Calculated properties

In3AlN3Sb in P3m1, no. 156 was studied in hybrid DFT (HSE06), where its density of electronic states g(E) within roughly 0.2 eV on either side of the Fermi level equals 0.135 states/eV per atom.
Within LAK, C15 ZrCo2 in Fd-3m, no. 227 (+1.5% (001) biaxial strain, out-of-plane dimension fixed) is found to have a density of electronic states g(E) within roughly 0.2 eV on either side of the Fermi level of 1.282 states/eV per atom.
Within mBEEF, TaRuCo2 in I4/mmm (+1.6% biaxial strain in the (001) plane) is found to have a density of electronic states g(E) within roughly 0.2 eV on either side of the Fermi level of 0.722 states/eV per atom and a mean Fermi velocity ⟨vF⟩ of 3.269 10⁵ m/s.
Cd2LuPt in Cmcm, no. 63 (with the lattice vectors of Cd2LaPt) was studied in r2SCAN+SOC, where its density of electronic states g(E) within roughly 0.2 eV on either side of the Fermi level equals 0.452 states/eV per atom.
Within vdW-DF, Ni3Zn in I4/mmm, no. 139 is found to have a density of electronic states g(E) within roughly 0.2 eV on either side of the Fermi level of 1.075 states/eV per atom, a spin polarization ratio near the Fermi energy of -32.95 % and a highest spin moment of any atom of 0.264 μ_B.
MnAl4 in I4/m was studied in hybrid DFT (HSE06), where its density of electronic states g(E) within roughly 0.2 eV on either side of the Fermi level equals 0.385 states/eV per atom, its spin polarization ratio near the Fermi energy equals -26.97 % and its highest spin moment of any atom equals 4.072 μ_B.
Within MS2, TiPt3Al5 in Imm2, no. 44 is found to have a density of electronic states g(E) within roughly 0.2 eV on either side of the Fermi level of 0.568 states/eV per atom.
Ta5Mn4Ni in P4/mmm, no. 123 (+3% (001) biaxial strain, out-of-plane dimension fixed) was studied in r2SCAN+SOC, where its density of electronic states g(E) within roughly 0.2 eV on either side of the Fermi level equals 0.609 states/eV per atom.
ZrVSnSe6 in P3m1 was studied in MGGAC, where its density of electronic states g(E) within roughly 0.2 eV on either side of the Fermi level equals 0.325 states/eV per atom, its spin polarization ratio near the Fermi energy equals 84.23 % and its highest spin moment of any atom equals 1.627 μ_B.
Within DFT (LDA), MnFeB8 in P2/m, no. 10 is found to have a density of electronic states g(E) within roughly 0.2 eV on either side of the Fermi level of 0.220 states/eV per atom, a spin polarization ratio near the Fermi energy of -7.16 % and a highest spin moment of any atom of 0.476 μ_B.
GaB3N3P in Imm2, no. 44 was studied in rev-vdW-DF2 (remark: doubtful), where its density of electronic states g(E) within roughly 0.2 eV on either side of the Fermi level equals 0.303 states/eV per atom.
Within DFT (LDA), Ta2NiAs in P21/m, no. 11 is found to have a density of electronic states g(E) within roughly 0.2 eV on either side of the Fermi level of 0.519 states/eV per atom.
Co3Ni in P-6m2 was studied in DFT-PBEsol, where its density of electronic states g(E) within roughly 0.2 eV on either side of the Fermi level equals 0.962 states/eV per atom, its mean Fermi velocity ⟨vF⟩ equals 3.042 10⁵ m/s, its spin polarization ratio near the Fermi energy equals -67.65 % and its highest spin moment of any atom equals 1.688 μ_B.
Within r2SCAN+D3(BJ), Ag2AuCu5 in Amm2, no. 38 is found to have a density of electronic states g(E) within roughly 0.2 eV on either side of the Fermi level of 0.268 states/eV per atom.
Within WC, La3YIn4 in P4/mmm, no. 123 is found to have a density of electronic states g(E) within roughly 0.2 eV on either side of the Fermi level of 0.568 states/eV per atom.
Sr4N4ClF in C2 (on the lattice of Ba4N4ClF) was studied in DFT (r2SCAN), where its density of electronic states g(E) within roughly 0.2 eV on either side of the Fermi level equals 0.448 states/eV per atom.
Within OFR2, Ba2AuCuAs2 in P-6m2, no. 187 (pressure: 4 GPa) is found to have a density of electronic states g(E) within roughly 0.2 eV on either side of the Fermi level of 0.092 states/eV per atom.
Within LAK, CV2 in P-3m1, no. 164 is found to have a density of electronic states g(E) within roughly 0.2 eV on either side of the Fermi level of 0.403 states/eV per atom and a mean Fermi velocity ⟨vF⟩ of 2.529 10⁵ m/s.
Ni5Ag2Sb in I4/mmm, no. 139 was studied in DFT (LDA), where its density of electronic states g(E) within roughly 0.2 eV on either side of the Fermi level equals 0.701 states/eV per atom.
Within rev-vdW-DF2, Hf3SSeTe4 in P3m1, no. 156 (pressure: 2 GPa) is found to have a density of electronic states g(E) within roughly 0.2 eV on either side of the Fermi level of 0.271 states/eV per atom.
HfNi7 in P-6m2 (+2.4% shear strain between [1-100] and [0001]) was studied in vdW-DF2, where its density of electronic states g(E) within roughly 0.2 eV on either side of the Fermi level equals 1.668 states/eV per atom, its spin polarization ratio near the Fermi energy equals -23.36 % and its highest spin moment of any atom equals 0.145 μ_B.
V4FeAl2O in P-3m1, no. 164 was studied in DFT-PBEsol, where its density of electronic states g(E) within roughly 0.2 eV on either side of the Fermi level equals 0.614 states/eV per atom.
Sc3Pt2Ag in P4/mmm, no. 123 was studied in hybrid DFT (HSE06), where its density of electronic states g(E) within roughly 0.2 eV on either side of the Fermi level equals 0.435 states/eV per atom.
Within DFT-PBEsol, Ce3LuTe2SeS in Pm, no. 6 (with the lattice vectors of La3LuTe2SeS) is found to have a density of electronic states g(E) within roughly 0.2 eV on either side of the Fermi level of 3.144 states/eV per atom, a spin polarization ratio near the Fermi energy of 79.36 % and a highest spin moment of any atom of 0.954 μ_B.
RuAgCo in Pmm2, no. 25 (with the lattice vectors of RuIrCo) was studied in DFT (LDA), where its density of electronic states g(E) within roughly 0.2 eV on either side of the Fermi level equals 1.332 states/eV per atom, its spin polarization ratio near the Fermi energy equals -44.27 % and its highest spin moment of any atom equals 1.577 μ_B.
Mn6Si in R-3m, no. 166 was studied in DFT-PBEsol, where its density of electronic states g(E) within roughly 0.2 eV on either side of the Fermi level equals 1.280 states/eV per atom, its spin polarization ratio near the Fermi energy equals 63.54 % and its highest spin moment of any atom equals 1.886 μ_B.
Within rev-vdW-DF2, Ti3S4SeTe in P3m1, no. 156 (pressure: 2 GPa) is found to have a density of electronic states g(E) within roughly 0.2 eV on either side of the Fermi level of 0.350 states/eV per atom.
ZnBi in Pmma, no. 51 was studied in rev-vdW-DF2, where its density of electronic states g(E) within roughly 0.2 eV on either side of the Fermi level equals 0.469 states/eV per atom.
Within DFT (LDA), Co5Al in P-62m, no. 189 (pressure: 2 GPa) is found to have a density of electronic states g(E) within roughly 0.2 eV on either side of the Fermi level of 1.336 states/eV per atom, a spin polarization ratio near the Fermi energy of -58.49 % and a highest spin moment of any atom of 1.323 μ_B.
theta-TaN (-3.6% (10-10) biaxial strain, out-of-plane dimension fixed) was studied in DFT (LDA), where its density of electronic states g(E) within roughly 0.2 eV on either side of the Fermi level equals 0.056 states/eV per atom, its strain energy Es equals 90.42 meV/atom and its mean in-plane stress σ∥ (positive = tensile) equals -41.89 GPa.
Within r2SCAN+SOC, HfPo in F-43m, no. 216 is found to have a density of electronic states g(E) within roughly 0.2 eV on either side of the Fermi level of 1.568 states/eV per atom and a ΔE relative to the NiAs-type structure of 782.8 meV/atom.
Mn2Co2Ni5 in C2/m, no. 12 was studied in DFT-PBEsol, where its density of electronic states g(E) within roughly 0.2 eV on either side of the Fermi level equals 1.470 states/eV per atom, its spin polarization ratio near the Fermi energy equals -12.53 % and its highest spin moment of any atom equals 2.748 μ_B.